diamond cubic Si, Sn–Se defect pair (Sn_Si–Se_Si), charge +1, spin 1/2, about C3v symmetry, nucleus: Sn with 3 Si at 2.52 Å and 1 Se at 2.71 Å, part of the defect, 4.15 Å from the atom with the most spin
functional: PBEsol on HSE06 geometries
remark: probably depends on the cell's size; the isotropic part lacks core polarization
Fermi contact term of the ¹¹⁹Sn hyperfine interaction: -2.08 MHz
anisotropic ¹¹⁹Sn hyperfine coupling constant b (A∥ = a + 2b): -47.1 MHz